Computed values

Task: estimate the HSE06 result for the Zr2O (001) surface in #58 (9.6 Å film) (remark: doubtful: it includes the strain energy of another functional's geometry).
Answer: surface energy per unit area 1.9 J/m^2

Task: estimate the PBEsol result for the In5NiCo4 (110) surface in #123 (8.7 Å film).
Answer: surface energy per unit area 1.3 J/m^2